Calculated properties

[r2SCAN] TeZn: rigidity modulus = 25.2 GPa, E = 64.7 GPa; vs measured: shear modulus = 23.5 GPa, Young's modulus = 64 GPa (zincblende, isotropic polycrystal average)
[r²SCAN+rVV10] LiSbSe2 (space group Pnma): B_0 = 31 GPa